DFT results

compound  symmetry  method  volumetric mass density [g/cm^3]  formation energy ΔE_cp relative to the most competing phases [meV per atom]  cohesive energy of the solid [eV atom⁻¹]
CuAg4I4Br  No. 4  r2SCAN+rVV10  5.65  33  2.66